Computed values

LDA on r2SCAN+rVV10 geometries gives a freestanding Hf0.5Zr0.5O2 membrane with (111) faces and 5 cation layers, derived from the polar oIII polymorph (Pca2_1) (c as the polar axis, Hf layers alternating with Zr layers, each surface carrying 1 adsorbed HF per 45 Å²) (remark: not checked against measurements) a parent-crystal ΔE vs. bulk monoclinic (P21/c) of 43.3 meV per cation.
r2SCAN on r2SCAN+rVV10 geometries predicts that a freestanding HfO2 membrane with (011) faces and 8 cation layers, derived from the polar oIII polymorph (Pca2_1) (polar along c, unpassivated, lateral cell optimized, areas and face polarities as cut) (remark: not checked against measurements) has a parent-crystal ΔE vs. bulk monoclinic (P21/c) of 61.7 meV per cation.
HSE06 on r2SCAN+rVV10 geometries predicts that an isolated slab with 6 metal-atom layers built from bulk P42/nmc ZrO2 in the (001) orientation (indexed with a = 3.6 Å, b = 3.6 Å, c = 5.2 Å, slab cell relaxed in plane, per-area values normalized to the as-cut area, no adsorbates) (remark: not checked against measurements) has a parent-crystal ΔE vs. bulk monoclinic (P21/c) of 95.3 meV per cation.